m-zirconia, Mg–N defect pair (Mg_Zr–N_O), charge +2, spin 1/2, on the O site with 3 Zr at a mean 2.09 Å, about C1 symmetry, nucleus: Zr with 6 O at 2.00 to 2.30 Å and 1 N at 2.63 Å, 2.63 Å from the atom with the most spin | HSE06 (remark: the isotropic part is numerically unsure by about 3 MHz; the isotropic part lacks core polarization) | A(⁹¹Zr) principal value (smallest in magnitude) 6.36 MHz | ⁹¹Zr principal hyperfine coupling constant of intermediate magnitude 14.9 MHz | ⁹¹Zr principal hyperfine coupling constant of largest magnitude 15.5 MHz